At the rev-vdW-DF2 level, adsorbed SiH3SiH2 on CoSi(100) (mixed Co/Si termination, PF3 precoverage 4.3 nm⁻²) (surface cell area 1.17 nm²) shows a shortest Si-Co distance (adsorbate Si, surface Co) of 2.18 Å, a nearest-neighbor distance from adsorbate Si to surface Si of 2.42 Å, a shortest H-Si distance (adsorbate H, surface Si) of 1.65 Å, a shortest H-Co distance (adsorbate H, surface Co) of 1.54 Å, a longest intra-adsorbate Si-H bond length of 1.81 Å and an internal Si-Si bond length of the adsorbate of 2.38 Å.